Simulation summary

According to hybrid DFT (HSE06), an O vacancy with added 2 H near the interface of SiO2 on the polar faces of GaN (2.5 Å into the amorphous SiO2 from interface 1, the Ga face, (0001), of GaN against SiO2) (remark: one site in one model; not checked against measurements) has a binding energy (positive if bound) relative to 2 separate atoms of interstitial H 3.9 Å into the amorphous SiO2 (Fermi level at the CBM of GaN) of 1.15 eV.